Q: What does RPBE//rev-vdW-DF2 give for the decomposition of adsorbed CH3CH2CHC to adsorbed CH3CHCHC and adsorbed H on silicon-terminated HfSi(210) (indexed with b < c < a) (remark: not checked against measurements)?
A: The ΔrE for separately adsorbed species is 0.13 eV.

Task: estimate the r²SCAN+rVV10//rev-vdW-DF2 result for the splitting of surface-bound N2O into surface-bound N2 and one oxygen adatom on rhodium (111) precovered with methylcyclopentadienyl at an areal density of 1.9 nm⁻² (in-plane cell area 1.57 nm²) (remark: not checked against measurements; the slab's lower magnetic state isn't used).
Answer: ΔrE for separately adsorbed species -2.43 eV